Calculated properties

| Crystal | Space group | Case | Method | Remark | Result |
|---|---|---|---|---|---|
| gas-phase dissociation Zr(MeCp)2Me(OMe) → Zr(MeCp)Me(OMe) + MeCp | - | - | PBE0-D3(BJ)//ωB97X-D3(BJ) | not checked against measurements | bond dissociation energy D_0 3.79 eV |
| θ-aluminum oxide | - | vacant Al site (Va_Al), ground-state configuration in each charge state | DD-r²SCAN | a doubtful state; not checked against measurements | defect relaxation volume in charge state -3 at EF = E_VBM -1.1 Å^3; defect relaxation volume in charge state -3 at EF = E_CBM -22.8 Å^3; dΔE_f/dε for (001) in-plane biaxial strain (positive in tension), q = -3, εF = 0 at the VBM 236 meV/%; formation energy change per unit tensile strain under [100] uniaxial stress, q = -3, EF at the valence band maximum -26 meV/% |
| methylated amorphous SiO2 (a model of SiOCH), with 2.8 Si-CH3 and 1.4 OH per nm² | - | reaction O-H* + RuO4 → O-RuO3(OH)*, 1.45 nm² cell | r²SCAN+rVV10 | one patch of a glass that a learned potential made; the slab may have a lower form | dTS(H–O) of the bond formed in the reaction 1.09 Å; dTS(Ru–O) of the bond formed in the reaction 2.24 Å; dTS(O–H) of the bond cleaved in the reaction 1.36 Å; lower bound on the imaginary frequency of the transition state 597 cm^-1 |
| the aqueous conversion of [RuOF3(OH)(H2O)] (distorted octahedral, singlet) to [RuOF3(OH)] (trigonal bipyramidal, singlet) | - | balanced by liquid water | ωB97M-V/SMD//B3LYP-D4 with no outer waters | not checked against measurements | standard Gibbs energy change (ΔG°, 25 °C) -4.3 kJ mol⁻¹ |
| CH3CH adsorbed on Al/Sc-terminated Al3Sc(111) | - | - | rev-vdW-DF2 | - | smallest bond length between C of the adsorbate and Al of the surface 2.11 Å; smallest bond length between C of the adsorbate and Sc of the surface 2.25 Å; smallest bond length between H of the adsorbate and Sc of the surface 2.17 Å; maximum C–H bond distance in the adsorbate 1.13 Å; adsorbate C–C bond length 1.53 Å |
| free pair of neutral lithium and aluminum atoms | - | lowest electronic state found, positive when Al carries the partial positive charge | scalar-relativistic r²SCAN | - | dipole moment at a separation of 2 Å -3.75 D; dipole moment at a separation of 2.2 Å -4.10 D |
| polar dissociation of an isolated Mo(C₆H₆)(CO)₃ molecule to Mo(CO)₃⁻ and C₆H₆⁺ by electron impact | - | - | PBE0-D3(BJ)//ωB97X-D3(BJ) | not checked against measurements | thermochemical threshold at 0 K 10.34 eV |
| gas-phase reaction RhCp(CO)2 + NH3 → Rh(NH2)(CO)2 + CpH | - | - | transition-state theory on ωB97M-V//PBE0-D3(BJ) | not checked against measurements; the saddle lies below the separated products; the barrier from the reactants' complex may be much higher | base-10 logarithm of the per-molecule reaction rate in s⁻¹ at 200 °C and p(co-reactant) = 100 Pa -12.7; base-10 logarithm of the per-molecule reaction rate in s⁻¹ at 300 °C and p(co-reactant) = 100 Pa -10.1; base-10 logarithm of the per-molecule reaction rate in s⁻¹ at 400 °C and p(co-reactant) = 100 Pa -8.2 |
| hydroxylated monoclinic HfO2(-111), with 2.3 terminal OH and 2.3 bridging OH per nm² | - | O atom (in C4H10O3P; bonded to H and P; donating an H bond to O) of reacted BuPO3H2 (split into C4H10O3P (on Hf) and H (on O)), coverage 0.76 per nm² | PBEsol ΔSCF on r²SCAN+rVV10 geometries | its lab check passed, but had no case like this; other products may be lower | O 1s binding energy (referenced to the vacuum level of the adsorbate-free surface, calibrated to one measured line) 537.74 eV; ΔEB(O 1s) relative to the substrate line 2.39 eV |
| rutile polymorph of TiO₂ | - | (101) film strained 25% of the way to the lattice of RuO2, space group P21/c, the ideal rutile cell's axes | PBEsol on r²SCAN+rVV10 geometries | this method missed its lab check | optical relative permittivity parallel to a 7.45; ε^∞_bb 7.40; high-frequency dielectric constant along c 8.83 |
| amorphous In-Ga-Zn oxide (In:Ga:Zn = 3:1:2) | - | H atom (neighbours Zn at 1.75 Å (which has 4 O), Zn at 1.90 Å (4 O); nearest O at 2.20 and 2.38 Å) with the most spin in its sphere at interstitial H (charge 0; as H on metal; nearest metals Zn at 1.7 Å, Zn at 1.9 Å, In at 2.7 Å, Ga at 3.1 Å and In at 3.3 Å) | LAK on r²SCAN geometries | a learned potential made the glass; the structure isn't a minimum in HSE06; this form is never the stable one in HSE06 | ¹H Fermi contact hyperfine coupling 817 MHz; ¹H hyperfine interaction along the principal axis of weakest coupling 814 MHz; ¹H A-tensor principal value (middle by absolute value) 818 MHz; ¹H HFCC (largest-magnitude principal component) 820 MHz |
| a shorted capacitor of wurtzite Al0.75Y0.25N (0001) between Si-ended NiSi2(111) electrodes | - | 8 cation planes thick, ordered alloy with zigzag chains of the rarer cation, fluorite-type NiSi2 strained to fit the film, abrupt single-domain model | LDA on r²SCAN+rVV10 geometries | not checked against measurements | electric field in the film perpendicular to the interfaces (positive in the polarisation direction) -1.8 MV/cm |
| bixbyite In2O3 | Ia-3 | Li on In's site, charge -1, spin 1/2, on the In site with 6 O at a mean 2.19 Å, about C1 symmetry, nucleus: O with 1 Li at 2.09 Å and 3 In at 2.15 to 2.18 Å, 2.92 Å from the atom with the most spin | HSE06 | this charge is never the stable one | local p-channel spin population (PAW-sphere projection) 0.032 electrons |
| 2-atom iridium cluster on the (110) surface of molybdenum | - | most stable cluster geometry obtained, surface reaction not included | PBEsol | the same calculation in r2SCAN+rVV10 missed its lab check | −E_form per atom of the adsorbed cluster, relative to isolated adatoms (positive = stable) 0.06 eV; E_detach (one atom to an isolated adatom) 0.12 eV; E/atom above the bulk metal 0.18 eV; energy released per atom on forming the adsorbed cluster from free gas-phase atoms (positive if exothermic) 8.20 eV |
| gas-phase dissociative electron attachment e⁻ + MoCp2F → MoCpF + Cp⁻ | - | - | PBE0-D3(BJ)//ωB97X-D3(BJ) | not checked against measurements | thermochemical threshold at 0 K 1.55 eV |
| gas-phase dissociation GeCl3(OPh)⁻ → GeCl3⁻ + OPh | - | - | ωB97M-V//ωB97X-D3(BJ) | not checked against measurements | E_diss at 0 K 0.76 eV |